{"compound": "Cu", "space_group": "Fm-3m, No. 225", "system": "ordered substitutional alloy with Mo occupying 1/16 of the Cu sites, neutral Im-3m Cu15Mo cell", "method": "DFT-PBEsol", "average lattice parameter a referred to the host unit cell [Å]": 3.599}